compound, case, method, remark, activation barrier (from the adsorbed state) [eV], transition-state energy (relative to the separated reactants) [eV], reverse barrier (from the adsorbed products) [eV]
low-cristobalite SiO2(101) carrying 4.9 single silanol (≡Si–OH) sites per nm², "etch step (*O)SiCl3 + HCl(g) → *OH + SiCl4(g) (HCl breaking the last Si-O back bond; once the site has reacted with 2 HCl), periodic slab with a lateral area of 1.63 nm²", HSE06-D3(BJ)//r²SCAN+rVV10 with a ωB97M-V cluster correction, r2SCAN+rVV10 missed its lab check on barriers, 1.99, 1.50, 1.36